Compound & Space group & System & Theory & Result \\
\hline
La2Ir4AsP3 & P-4m2 & Sn substituting for As, 1 in 4 & PET-OMAD-S (machine-learned potential) & substitution energy 1.07 eV \\
Bi3InO6 & R-3 & Se substituting for O (4-fold site), 1 in 24 & LDA & computed widest gap near the Fermi level 1.760 eV; computed gap between filled and empty levels 1.760 eV \\